CsCl-type thorium monoselenide, (110) surface, film 20.4 angstroms in thickness by r2SCAN+SOC => work function 2.4 eV
W5MoN6 (space group P3m1), Ta substituting for W (site 5 of 5), 1 in 20 by DFT (r2SCAN) => substitution energy -1.2 eV
Sc2PdAg (space group Fm-3m, cubic), neutral Ag vacancy (V_{Ag}), 32-atom simulation cell, with respect to the elemental phases by MS-B86bl (remark: doubtful: it includes the strain energy of another functional's geometry) => formation energy 1.1 eV
MoNi5 (space group F-43m, cubic) by DFT (PBEsol) => density of states within about 0.4 eV of the Fermi level 0.996 states/eV per atom, shear modulus (Hill average) 118.5 GPa, Young's modulus (Hill average) 307.3 GPa, elastic constant C11 389.1 GPa, elastic constant C12 182.7 GPa, elastic constant C44 130.1 GPa
AgCuF3 (space group Pnma, orthorhombic), (100) surface, film 5.5 angstroms in thickness by DFT (PBEsol) => calculated band gap 0.0 eV
Ba2NiN2 (space group I4/mmm, tetragonal) by optB86b-vdW+U => magnetic moment 0.4 μB/atom
Zr5TaSb2 (space group C2/c, monoclinic), neutral antisite Ta on the Zr sublattice (Ta_{Zr}) (6-fold site), 32-atom simulation cell by hybrid DFT (HSE06) => density of states within about 0.4 eV of the Fermi level 0.622 states/eV per atom
KRh2P2 (space group I4/mmm, tetragonal), (101) surface, film 11.1 angstroms in thickness by vdW-DF-cx => density of states within about 0.2 eV of the Fermi level 0.493 states/eV per atom
Hf4GePN2 (space group P-6m2, hexagonal), (11-20) surface, film 8.2 angstroms in thickness by PET-MAD-S 1.6 (machine-learned potential) => surface energy 2.0 J/m2
Ba2PtCuSb2 (space group P-6m2, hexagonal), Ge atom occupying a Sb lattice site (Ge_{Sb}) (next to 3 Pt), site fraction 1/8 by hybrid DFT (HSE06) => substitution energy 1.0 eV
HfZr3CN3 (space group P4mm) by DFT (r2SCAN) => lattice constant a 3.255 Å, lattice constant c 9.205 Å, density 8.618 g/cm³, mean distance to the nearest neighbour 2.275 Å, shortest distance between two atoms 2.244 Å
Ga2AlB5N8 (space group R3m, rhombohedral), As atom occupying a N lattice site (As_{N}) (site 7 of 8), doped with 12.5% arsenic by hybrid DFT (HSE06) => calculated gap between filled and empty levels 0.000 eV
Ba2PbB6O12 (space group R-3, rhombohedral), La atom occupying a Ba lattice site (La_{Ba}), site fraction 1/4 by r2SCAN+rVV10 => net spin moment of the cell 1 μB, largest spin moment on one atom 0.166 μB
CsVCl6 (space group F-43m, cubic), (110) surface, film 10.6 angstroms in thickness by r2SCAN+SOC (remark: doubtful: it includes the strain energy of another functional's geometry) => surface energy 0.1 J/m2
Hf2PtNiSi2 (space group R3m, rhombohedral), (11-20) surface, film 10.4 angstroms in thickness by DFT (PBEsol) => surface energy 2.3 J/m2
rhombohedral KO3I, (11-20) surface, film 12.3 angstroms in thickness by PBEsol+D3(BJ) (remark: doubtful: it includes the strain energy of another functional's geometry) => surface energy 0.4 J/m2
NiAgIn4 (space group P4/mmm, tetragonal), neutral antisite Ni on the Ag sublattice (Ni_{Ag}), 24-atom simulation cell, with respect to the elemental phases by DFT (PBEsol) => formation energy -0.3 eV
CrRu3 (space group P-6m2, hexagonal), W atom occupying a Cr lattice site (W_{Cr}), site fraction 1/9 by DFT (r2SCAN) => lattice constant a 2.682 Å, lattice constant c 8.459 Å, mean distance from the doped site to its 12 nearest neighbours 2.684 Å, change in volume per atom 0.909 %
Ta5WMo6 (space group Immm) by DFT (PBEsol) => density of states within about 0.4 eV of the Fermi level 0.601 states/eV per atom
Sr4Zn (space group I4/mmm, tetragonal), neutral interstitial O atom (O_{i}), supercell size: 25 atoms, chemical potential limit: Zn-rich by hybrid DFT (HSE06) (remark: doubtful: it includes the strain energy of another functional's geometry) => formation energy -5.1 eV
LaCu2GaSn (space group P4/nmm), (100) surface, 6.6 Å film by hybrid DFT (HSE06) (remark: doubtful: it includes the strain energy of another functional's geometry) => surface energy 1.3 J/m2
ZrTi2N3 (space group P-3m1), Pb substituting for Zr, 1 in 8 by DFT (r2SCAN) => density of states within about 0.4 eV of the Fermi level 0.385 states/eV per atom
B3N2As (space group I-4m2, tetragonal), (100) surface, film 5.7 angstroms in thickness by DFT (r2SCAN) => mean distance to the nearest neighbour 1.598 Å, distance between the film's outermost nuclei 4.857 Å, shortest distance between two atoms 1.463 Å
YAuSi (space group P63/mmc, hexagonal), neutral Y vacancy (V_{Y}), 24-atom simulation cell by DFT (r2SCAN) => mean outward shift of the defect site's first shell of neighbours -0.017 Å, largest shift of a host atom 0.064 Å
Ti2N2O (space group Cmc21, orthorhombic) by r2SCANh => calculated band gap 3.1 eV
FeCr2Se4 (space group C2/m), (110) surface, 17.0 Å film by DFT (PBEsol) => surface energy 0.8 J/m2
TaFeRhZn (space group F-43m, cubic), (110) surface, film 4.2 angstroms in thickness by MACE-MPA-0 (machine-learned potential) => surface energy 2.0 J/m2
Zr2CoNiSb2 (space group I-42d), (110) surface, 6.4 Å film by BEEF-vdW (remark: doubtful: it includes the strain energy of another functional's geometry) => surface energy 1.4 J/m2
Co3PdNi3 (space group I4mm, tetragonal), neutral Ni vacancy (V_{Ni}) (next to 8 Co and 4 Ni), 35-atom simulation cell, with respect to the elemental phases by BEEF-vdW (remark: doubtful: it includes the strain energy of another functional's geometry) => formation energy 1.5 eV
Sc2In3Ga3N8 (space group Cm), neutral N vacancy (site 8 of 8), 32-atom cell by hybrid DFT (HSE06) => calculated widest gap near the Fermi level 1.611 eV, calculated gap between filled and empty levels 0.000 eV
ScSnO2 (space group R-3m, rhombohedral), neutral Sn interstitial (Sn_{i}), 28-atom simulation cell, with respect to the elemental phases by DFT (r2SCAN) (remark: doubtful) => formation energy 3.7 eV
CdZn2S3 (space group Cm, monoclinic), neutral Zn vacancy (V_{Zn}) (site 4 of 4), 36-atom simulation cell by DD-RSH-CAM => calculated widest gap near the Fermi level 2.459 eV, largest spin moment on one atom 0.313 μB